[r2SCAN+U] Cs₂MgVCl₆ (P3̄m1): volume = 28.4 Å³/atom
[DFT (PBE)] BeB₄ (Cmc2₁): formation energy = 0.24 eV/atom; vs measured: BeB4 (phase not stated): formation enthalpy = -20.8 kcal/mol, or -0.18 eV/atom (298 K)
[r2SCAN+rVV10] Na₂Co₂O₅ (Ccc2): largest atomic moment = 2.68 μB, magnetisation = 0.00 T, lead of parallel spins over the best other order = -567 meV per magnetic atom
[DFT (r2SCAN)] FeGa₃O₆ (Cm): density = 5.59 g/cm³, cohesive energy = 4.91 eV/atom
[DD-r2SCANH with spin-orbit coupling] TlCaZrF7 (Cmcm): theoretical band gap = 8.47 eV
[DFT (r2SCAN)] Ti2CrSi6 (C222) (remark: the magnetic order is undecided): net magnetic moment = 0.00 μB/atom
[DFT (r2SCAN)] KBeVO₄ (I4̄): density = 2.59 g/cm³, energy above competing phases = -8 meV/atom, cohesive energy = 5.63 eV/atom
[vdW-DF-cx] La2GeI2 (P-3m1): theoretical least direct gap = 0.30 eV
[DFT (r2SCAN)] ordered Ga₀.₅Al₀.₅BO₃ (C2/c): net magnetic moment = 0.00 μB/atom
[DFT (r2SCAN)] Mg₁₃Ni₂Pb₂ (I4/mmm): net magnetic moment = 0.00 μB/atom
[r2SCAN+rVV10] TmAgTe₂ (P2/m) (remark: 4f moments left out): net magnetic moment = 0.00 μB/atom
[r2SCAN+U] Na₂FeInO₄ (P2/m): largest atomic moment = 4.04 μB, magnetisation = 0.00 T, lead of parallel spins over the best other order = -5 meV per magnetic atom
[DFT (r2SCAN)] MnFeNi₂ (P4/mmm): volume = 11.8 Å³/atom
[r2SCAN+rVV10] inverse perovskite Ba₃SiO: density = 4.99 g/cm³, energy above competing phases = -32 meV/atom, cohesive energy = 4.32 eV/atom
[DFT (PBEsol)] FeV₂S₄ (C2/m): volume = 13.7 Å³/atom
[r2SCAN+U] Li₇Co₃O₁₀ (C2/m): theoretical band gap = 1.04 eV
[DFT (r2SCAN)] β-Cr₂P₂O₇: formation energy = -2.25 eV/atom
[r2SCAN+rVV10] NaIrO₃ (R3̄): net magnetic moment = 0.00 μB/atom
[r2SCAN+rVV10] LiTaF6 (R-3): net magnetic moment = 0.00 μB/atom
[DFT (r2SCAN)] Sr₃Si₂As₄ (C2/c): density = 4.21 g/cm³, energy above competing phases = -55 meV/atom, cohesive energy = 3.92 eV/atom
[DFT (r2SCAN)] CeNi₂Al₅ (Immm): largest atomic moment = 0.90 μB, magnetisation = 0.00 T, size of the spin polarisation at Fermi level = 0.0 %, lead of parallel spins over the best other order = -7 meV per magnetic atom
[r2SCAN, on the structure from r2SCAN, of the electrons alone] Be2ScF7 (C2/m): refractive index in r2SCAN = 1.299, birefringence in r2SCAN = 0.034
[r2SCAN+U] NaVWCl₆ (P312): density = 3.39 g/cm³, energy above competing phases = 26 meV/atom
[DFT (r2SCAN)] Os₅Ir₇ (R3̄), non-spin-polarized: formation energy = 0.03 eV/atom